Computed values

r2SCAN+rVV10 gives the reaction O-Ta(NMe2)4* + O3 → O-Ta(NMe2)3(NMeCH2-OOOH)* (oxidant's insertion; following O-H* + Ta(NMe2)5 → O-Ta(NMe2)4* + HNMe2; the grafted Ta is bonded to one O of the surface) on hydroxylated (101) surface of α-cristobalite SiO$_{2}$, 4.9 OH nm⁻², all single silanols (surface supercell of 1.63 nm²) (remark: not checked against measurements; a higher saddle may lie on the way; a spin crossing wasn't calculated; one determinant describes ozone poorly) a transition-state energy (relative to the separated reactants) of -1.18 eV and a reverse barrier (from an intermediate) of 1.44 eV. r2SCAN+rVV10 gives the reaction Ge-Se + HCl → Ge-Cl + H-Se of one molecule with one Ge-Se bond in amorphous-phase GeSe (attack on Ge bonded to 2 Se and 1 Ge at one representative 2.43 Å bond, leaving Se bonded to 2 Ge, 104° bond angle at that Se) (remark: barely checked against measurements; a learned potential made the glass; probably about 0.2 eV too low, to judge by coupled cluster on molecules; the attacked bond doesn't fully break) a transition-state energy (relative to the free gas and the empty glass) of 0.92 eV and an activation barrier (from the molecule's lowest state beside the bond) of 0.64 eV. rev-vdW-DF2//r2SCAN+rVV10 predicts that the ligand transfer O* + SOF2 → O-SOF* + F*, which hands F to a top In atom (originally bonded to 5 O) on clean bixbyite In$_{2}$O$_{3}$(111) (cell area 1.78 nm²) (remark: not checked against measurements; a higher saddle may lie on the way) has a transition-state energy (relative to the separated reactants) of 0.14 eV and a reverse barrier of 0.61 eV. HSE06-D3(BJ)//r2SCAN+rVV10 gives the etch step (*Si)SiCl3 + Br(g) → *Si• + SiBrCl3(g) (Br• breaking the last Si-Si back bond; once the site has reacted with 2 Cl2) on mono-Cl-terminated Si(100)-(2×1) (one Cl bonded to each dimer atom) (cell area 1.18 nm²) (remark: this method missed its lab check on barriers; a lower path may exist; includes the strain of a crowded layer; semilocal DFT tends to lower or remove radicals' barriers; without the halogen atom's spin-orbit coupling) a transition-state energy (relative to the separated reactants) of 0.49 eV. r2SCAN+rVV10 gives the reaction Hf-O + H2S → Hf-SH + H-O of one molecule with one Hf-O bond in amorphous-phase HfO$_{2}$ (one scissile bond of 2.12 Å selected for a low-lying transition state, with 7 O around the target Hf and 3 Hf around the leaving O, whose other bonds are at 103° and 141° to it) (remark: barely checked against measurements; a learned potential made the glass; other bonds change too; probably about 0.2 eV too low, to judge by coupled cluster on molecules; the search is unsure in glasses with a metal; the attacked bond doesn't fully break; a higher saddle may lie on the way) a transition-state energy (relative to the free gas and the empty glass) of 1.21 eV and an activation barrier (from the molecule's lowest state beside the bond) of 0.88 eV. r2SCAN+rVV10 gives the reaction Si-Si + NH3 → Si-NH2 + H-Si of one molecule with one Si-Si bond in glassy SiO_x at x = 1.75 (Si$_{40}$O$_{70}$ structural model) (mean of representative bonds, n = 3) (remark: barely checked against measurements; the glass is a bond-switching model; probably about 0.2 eV too low, to judge by coupled cluster on molecules; many such bonds gave no path; at some sites the search may have missed a lower form) a transition-state energy (relative to the free gas and the empty glass) of 2.81 eV. rev-vdW-DF2 on r2SCAN+rVV10 geometries gives the reaction Se-Se + H2O → Se-OH + H-Se of one molecule with one Se-Se bond in amorphous-phase As$_{2}$Se$_{3}$ (typical single bond, r = 2.36 Å, attacked Se (1 Se, 1 As), leaving Se (1 Se, 1 As, 108° to the bond)) (remark: barely checked against measurements; a learned potential made the glass; probably about 0.2 eV too low, to judge by coupled cluster on molecules; the highest of 2 saddles) a transition-state energy (relative to the free gas and the empty glass) of 1.94 eV and an activation barrier (from the molecule's lowest state beside the bond) of 2.30 eV.